DFT results

Task: estimate the r2SCAN-D4//ωB97X-D3(BJ) result for the gas-phase ion-pair formation e⁻ + Mn(OAc)2 → Mn(OAc)⁺ + OAc⁻ + e⁻ (remark: not checked against measurements).
Answer: thermochemical threshold energy at 0 K 8.70 eV

Task: estimate the HSE06 on r2SCAN geometries result for an In atom (bonded to 5 O at 1.97 to 2.65 Å) in amorphous 2:2:1 indium-gallium-zinc oxide (defect-free, melt-quenched sample 7) (remark: such values missed their lab check, which had only other elements; a learned potential made the glass).
Answer: quadrupole coupling C_Q of ¹¹⁵In -380 MHz

Q: What does RPBE ΔSCF on r2SCAN+rVV10 geometries give for a C atom (in C5H9N2, which has no bond to the surface; bonded to 3 H and N; one of 2 alike) of reacted 1,3-dimethylimidazol-2-ylidene (turned into C5H9N2 (with H from the slab, with no bond to the surface)) on (0001) surface of ruthenium with every fcc hollow occupied by one hydrogen atom (0.99 nm⁻² coverage) (remark: not checked against measurements; other products may be lower; the hole is probably overscreened in this small cell; a charge-transfer final state, so the main line may lie higher)?
A: The core-level C 1s binding-energy shift (relative to C bonded to 3 H and N in gaseous IMe, after adding the adsorbate-free surface's work function) is 0.45 eV.

Task: estimate the DFT-r2SCAN result for tetragonal Hf0.5Zr0.5O2 in P42/nmc with Y at 6.25% and Sc at 6.25% of the cation sites and O vacancies at 3.12% of the O sites for charge neutrality (0 GPa, Hf14Zr14Y2Sc2O62 quasirandom supercell, single configuration) (remark: the same calculation in r2SCAN+rVV10 missed its lab check; the polar phase is strongly distorted).
Answer: energy relative to the polar Pca21 phase 1.6 meV per formula unit